DFT results

formula, space group, functional, crystallographic density Dx [g/cm^3], E_hull (compound itself excluded from the hull) [meV/atom], atomization energy per atom [eV atom⁻¹]
Bi4Sr3O9, "P3, No. 143", r2SCAN+rVV10, 7.47, 134, 4.50